First-principles data

Formula & Symmetry & Case & Theory & Migration barrier [eV] \\
\hline
zincblende gallium monoarsenide & #216 & Li$_{\mathrm{i}}$ migration, path: the lowest for long-range travel, charge +1 & PBEsol & 0.49 \\